First-principles data

| Formula | Space group | Functional | Theoretical density [g/cc] | Mean nearest-neighbor separation [angstrom] | Unit-cell edge length a [angstrom] | Length of lattice vector b [angstrom] | c-axis lattice parameter [angstrom] | Lattice parameter β (conventional cell) [°] |
|---|---|---|---|---|---|---|---|---|
| NbTaPtS4Se2 | #8 | r2SCAN+D3(BJ) | 6.904 | 2.423 | 12.18 | 3.306 | 9.950 | 114.9 |